Calculated properties

With DFT-HSE06, we obtain for SrPdPt2O6 in Cmmm a ΔHf of -1.06 eV per atom.